Calculations on an isolated Ni atom on a graphene sheet under 1.5% in-plane biaxial tensile strain with r2SCAN+rVV10 yield a d<sub>min</sub>(adatom–C) at the saddle point of the lowest-energy hopping path of 1.91 Å, a height above the topmost atom of the clean surface at the saddle point of the lowest-barrier hop of 1.82 Å, a Bader charge at the saddle point of the lowest-barrier hop of 0.39 e and an unsigned Hirshfeld spin moment of the adatom in the transition state for the easiest hop of 0.00 μ_B.